Calculations on La$_3$GaSn$_6$ (space group Cmmm, no. 65) with r2SCAN meta-GGA yield a gallium electric field gradient (V$_{zz}$) of 5.51 ×10²¹ V/m², an EFG asymmetry (Ga) of 0.06, a Ga quadrupolar coupling constant C$_Q$ (absolute value) of 22.8 MHz and a position of the highest-frequency peak in the gallium NQR spectrum of 11.4 MHz.
With r2SCAN meta-GGA, we obtain for TiCo$_4$Ga$_3$ (space group I4/mmm, no. 139) a titanium electric field gradient (V$_{zz}$) of 0.00 ×10²¹ V/m², a cobalt electric field gradient (V$_{zz}$) of 2.01 ×10²¹ V/m², an EFG asymmetry (Co) of 0.34, a Co quadrupolar coupling constant C$_Q$ (absolute value) of 20.4 MHz and a position of the highest-frequency peak in the cobalt NQR spectrum of 4.33 MHz.